Computed values

amorphous mixed oxide of indium, gallium and zinc in the atomic proportions 2:1:1, O atom (neighbours Ga at 1.86 Å (which has 4 O), Ga at 1.90 Å (3 O), Zn at 1.99 Å (4 O); 3.15 Å from the defect) at an O vacancy with one H 2.6 Å away (charge -1; as H on metal; the missing O was bonded to 1 In, 1 Ga and 2 Zn; the metals nearest to the vacant site are Ga at 1.6 Å, In at 1.7 Å, Zn at 2.2 Å, Zn at 2.3 Å and Zn at 3.6 Å)
functional: r²SCAN
remark: such values missed their lab check; a learned potential made the glass; metals trap two of the electrons, and in HSE06 such forms are almost never as stable as charge +1
C_Q (e²qQ/h) of ¹⁷O: 4.94 MHz
quadrupolar asymmetry: 0.32

perovskite-phase BaTiO3 with Sr occupying 4 of the Ba sites and Zr occupying 4 of the Ti sites in 8 formula units, SQS, no configurational averaging, zero stress, space group: P1, pseudocubic axes: a ≤ b ≤ c
functional: r2SCAN+rVV10
remark: not checked against measurements; includes local shifts around the defects
average polar displacement of Ti along a: 0.063 Å
average polar displacement of Ti along b: 0.069 Å
average polar displacement of Ti along c: 0.116 Å

InN (P63mc) with Si on 1.39% of the In sites (4.5×10²⁰ cm⁻³), periodic array of neutral dopants, at the undoped r2SCAN lattice, no spin-orbit coupling
functional: LAK on r2SCAN geometries
remark: not checked against measurements
electron–dopant scattering potential (rms matrix element × cell volume) for states 0.37 Å⁻¹ apart and 0.90 eV from the band edge: 18 eV Å³

β-Si3N4(0001) with 6.0 × 10^14 cm⁻² NH2 and 6.0 × 10^14 cm⁻² NH, etch step (*N)2(*NH)Si(NH2) + HI(g) → (*N)2(*NH)SiI + NH3(g) (HI replacing NH2), periodic surface cell, 1.50 nm² in area
functional: transition-state theory on ωB97M-V//r2SCAN+rVV10 with a CCSD(T) cluster correction
remark: r2SCAN+rVV10 missed its lab check on barriers; a higher saddle may lie on the way; the saddle covers only a later part of the step; the saddle may be that of another motion
lg(k/s⁻¹) at 25 °C, reactant already adsorbed: -20.4
lg(k/s⁻¹) at 250 °C, reactant already adsorbed: -5.7
lg(k/s⁻¹) at 600 °C, reactant already adsorbed: 2.2

near-interface interstitial H atom in the SiO2-on-GaN(1-100) stack, host a-SiO2, depth from interface 1: 0.1 Å, bonded neighbors: 1 O at q = +1, 1 Si at q = -1
functional: TASK
remark: one site in one model; the H stays a proton, with its electrons on the stack's own atoms; its depth differs with its charge; the same calculation in HSE06 missed its lab check
effective correlation energy U_eff at charge state 0: -1.06 eV

oxygen at an interstitial site near the junction of orthorhombic-phase Hf0.5Zr0.5O2(100) and amorphous SiO2, 0.8 Å into the amorphous SiO2 from interface 2, bonded to 1 O + 1 Si at charge +2, bonded to 1 Hf + 2 Si at charge -2, Fermi level at the VBM of orthorhombic Hf0.5Zr0.5O2, against O2 molecules
functional: HISS
remark: one site in one model; not converged with the cell's size; not checked against measurements
E_form(q = -2): 7.40 eV

β-Ga2O3 (space group C2/m), In on Ga's site next to Mg on Ga's site, charge +1, spin 1, on the Ga site with 6 O at a mean 2.00 Å and the Ga site with 6 O at a mean 2.00 Å, about C1 symmetry, nucleus: O with 2 Ga at 1.92 to 2.12 Å and 1 Mg at 2.15 Å, with the most spin
functional: r2SCAN on HSE06 geometries
remark: in a test radical the isotropic part was over 25% off the all-electron value
¹⁷O hyperfine coupling (A_xx + A_yy + A_zz)/3: -46.8 MHz
electron–nuclear dipolar coupling constant T for ¹⁷O (A∥ = A_iso + 2T): -56.9 MHz

an O vacancy near the interface of monoclinic ZrO2(001) on amorphous SiO2, 6.2 Å into the amorphous SiO2 from interface 2, at a site bonded to 2 Si, Fermi level at the VBM of monoclinic ZrO2, against O2 molecules
functional: HSE06
remark: one site in one model; not checked against measurements
E_form(q = 0): 5.59 eV

Cl-precovered Ir(111) (7.8 Cl per nm²) with adsorbed CH3CH2I, slab area 1.03 × 10⁻¹⁴ cm² per cell
functional: RPBE//rev-vdW-DF2
remark: the same calculation in rev-vdW-DF2 missed its lab check on clean surfaces; the search may have missed a lower arrangement of the layer
adsorption energy ΔE_ads (exothermic negative): 0.86 eV
ΔE_ads relative to the clean surface (positive = weaker adsorption): 1.01 eV

Ti2CN (space group I41/amd), boron interstitial migration, highest-energy transition state of (001) in-plane migration, B with 1 N and 1 C neighbors
functional: r²SCAN
remark: rough, from a coarse k-mesh
trace of the relaxation volume tensor: 10.6 Å³

amorphous mixed oxide of indium, gallium and zinc in the atomic proportions 2:1:3, O atom (neighbours Zn at 2.06 Å (which has 4 O), In at 2.20 Å (5 O), In at 2.24 Å (5 O), In at 2.53 Å (6 O), In at 2.54 Å (6 O); 2.89 Å from the defect) at an O vacancy with one H 2.1 Å away (charge 0; as H on metal; the missing O was bonded to 2 In, 1 Ga and 1 Zn; the metals nearest to the vacant site are In at 1.7 Å, In at 1.8 Å, Ga at 2.5 Å, Zn at 2.6 Å and Zn at 3.2 Å)
functional: LAK on r2SCAN geometries
remark: not checked against measurements; a learned potential made the glass; this form is never the stable one in HSE06
¹⁷O a_iso: -31.9 MHz
smallest-magnitude ¹⁷O A-tensor principal component: -22.4 MHz
principal value of A(¹⁷O) with the second-largest magnitude: -22.5 MHz
¹⁷O hyperfine principal value (largest in magnitude): -50.8 MHz

m-HfO2(-111) + 10.7 HCl nm⁻² (added to the bare surface), recoil ejection of HCl from the surface, centre-of-mass kick of 0.4301 eV on HCl away from the surface along its normal, not covalently bonded, Cl lying 2.95 Å below the highest atom, 1.31 nm² cell, 0 K, single run
functional: r2SCAN molecular dynamics
remark: may be off, as the trajectory didn't conserve energy well
F_restoring on HCl at t = 292.3 fs: 0.05 eV/Å
F_restoring on HCl at t = 347.8 fs: 0.04 eV/Å
F_restoring on HCl at t = 406.3 fs: 0.03 eV/Å

a single Pt adatom on Si(111), with one F on each top Si atom
functional: r2SCAN+rVV10
remark: the adatom is metastable, as it's lower once it enters or rearranges the surface; it lies within the top layers, so is no ordinary adatom; an idealized termination
d(ad–Si), shortest, most stable site: 2.39 Å
adatom height at the lowest-energy site, relative to the outermost atom of the clean surface: -1.67 Å
adatom local spin magnetic moment, magnitude, by Hirshfeld analysis at the energetically most favorable site: 0.00 μ_B

α-cristobalite SiO2(101) slab bearing 4.9 single silanols (≡Si-OH) per square nanometer of surface, band of the symmetric C-H stretch of CH3 bonded to Si (3 modes per cell) at the reacting site before the step O-SiMe3* + BCl3 → O-BCl2* + SiMe3Cl (earlier: SiMe3(NMe2) binds at O-H and loses NMe2 as HNMe2), computational cell 1.6 nm² in area
functional: GGA-PBEsol
remark: not checked against measurements; rough, from few k-points
infrared band strength per cell, summed over the two in-plane axes: 7.0 km/mol

amorphous oxide of In and Zn in the atomic ratio 1:2, Zn atom (bonded to 5 O; 3.22 Å from the defect) at interstitial H (charge -1; as H on metal; nearest metals Zn at 1.9 Å, In at 1.9 Å, Zn at 1.9 Å, Zn at 3.2 Å and Zn at 3.2 Å)
functional: r²SCAN
remark: such values missed their lab check; a learned potential made the glass; usually not the lowest form at this charge; includes a lasting rearrangement of the glass
C_Q(⁶⁷Zn): 17.1 MHz
quadrupolar asymmetry: 0.42

H-terminated Ge(111) (one H per surface Ge atom), etch step (*Ge)GeF3 + HCl(g) → *GeH + GeClF3(g) (HCl breaking the last Ge-Ge back bond; once the site has reacted with 2 HF), simulation box with 1.25 nm² in-plane area
functional: HSE06-D3(BJ)//r2SCAN+rVV10 with a ωB97M-V cluster correction
remark: not checked against measurements; may include the relief of strain in an etched pit
overall reaction energy (isolated reactants to isolated products): -0.03 eV
energy of the adsorbed products relative to the separated reactants: -0.39 eV
desorption energy of the gas-phase product: 0.36 eV